Compound; Space group; Method; Magnetization M [μB/atom]
CaGa₂Se₄ (calcium gallium selenide); No. 9; r2SCAN+D3; 0.00